DFT results

According to PET-OMat-S (machine-learned potential), MnO$_{6}$Pr$_{2}$Ti (Fm$\bar{3}$m, No. 225) (remark: not the ground state; without LO-TO splitting) has a highest optical phonon frequency at Γ of 801 cm^-1. According to SevenNet-l3i5 (machine-learned potential), GaInO$_{6}$Sc$_{2}$ (R3, No. 146) (remark: without LO-TO splitting) has a highest optical phonon frequency at Γ of 612 cm^-1.